First-principles data

Crystal, Space group, System, Functional, Result
monoclinic Cu2HgGeSTe3, Cm, -, r2SCAN meta-GGA, V/N 26 Å³/atom
Rh5Cu, C2/m, "(110) surface, 6.8 Å film", HSE06 hybrid DFT, D(E) averaged from about 0.2 eV below to about 0.2 eV above EF 0.852 states/eV per atom
RuRh2Ga3, P4/mmm, "(110) surface, 8.5 Å film", r2SCAN meta-GGA, E_surf 1.7 J/m2
Hf5Ga, Cmmm, -, SCAN+rVV10, D(E) averaged from about 0.2 eV below to about 0.2 eV above EF 1.016 states/eV per atom